Simulation summary

Within DFT (PBEsol), a Pt-on-Cd substitution in stannite Cu$_2$CdSiTe$_4$ [I$\bar{4}$2m] (1 in 4) is found to have a substitution energy of 1.00 eV.
A Hg-on-Al substitution (next to 7 Al and 5 W) in monoclinic intermetallic W$_2$MoAl$_8$ [C2/m] (1 in 24) was studied in optPBE-vdW (remark: doubtful: it includes the strain energy of another functional's geometry), where its substitution energy equals 2.33 eV.
Within hybrid DFT (HSE06), Nb substituting for Si in Ti3C2Si [P63/mmc] (1 in 8) is found to have a substitution energy of 2.25 eV.
Fe substituting for Ni in K2PdNiH6 [P-3m1] (1 in 6) was studied in DFT (PBEsol), where its substitution energy equals 0.97 eV.
Within mBEEF, an Ag-on-Ni substitution in tetragonal zirconium nickel silicide (ZrNi$_2$Si$_2$) [I4/mmm] (1 in 10) (remark: doubtful: it includes the strain energy of another functional's geometry) is found to have a substitution energy of 1.99 eV.
Within PET-MAD-S 1.6 (machine-learned potential), a Pd-on-Rh substitution in cubic zirconium rhodium boride (ZrRh$_3$B) [Pm$\bar{3}$m] (1 in 24) is found to have a substitution energy of 0.58 eV.
A Li-on-Ti substitution in A15 Ti$_3$Au (1 in 24) was studied in MACE-MPA-0 (machine-learned potential), where its substitution energy equals 1.05 eV.
Within r2SCAN+SOC, Ge substituting for In in YSc3In2N6 [P-3m1] (1 in 8) (remark: doubtful: it includes the strain energy of another functional's geometry) is found to have a substitution energy of 1.66 eV.
Within DFT (r2SCAN), Na substituting for Ti in δ′-Ti2N [I41/amd] (1 in 20) is found to have a substitution energy of 3.41 eV.
A Ga-on-Co substitution in rhombohedral intermetallic Mg$_2$FeCo$_3$ [R$\bar{3}$m] (1 in 12) was studied in hybrid DFT (HSE06) (remark: doubtful), where its substitution energy equals -0.35 eV.
A Si-on-Sn substitution in L21 ZrRu$_2$Sn (1 in 8) was studied in rev-vdW-DF2, where its substitution energy equals -0.74 eV.
Within N12, a Hf-on-Sn substitution in stannite Cu$_2$HgSnSe$_4$ [I$\bar{4}$2m] (1 in 4) (remark: doubtful: it includes the strain energy of another functional's geometry) is found to have a substitution energy of -1.42 eV.
Within DFT (r2SCAN), a K-on-Sr substitution (3-fold site) in monoclinic intermetallic Sr$_2$Ag [C2/m] (1 in 24) is found to have a substitution energy of 0.58 eV.
A Ni-on-Ge substitution in chalcopyrite MgGeP$_2$ (1 in 8) was studied in DFT (PBEsol) (remark: doubtful), where its substitution energy equals 1.54 eV.
Within DFT (r2SCAN), Au substituting for Mg in Mg2CdZn2O5 [I-4m2] (1 in 10) is found to have a substitution energy of 7.00 eV.
Zr substituting for Ta in Ta2V2C3 [P-1] (1 in 10) was studied in SevenNet-0 (machine-learned potential), where its substitution energy equals -0.45 eV.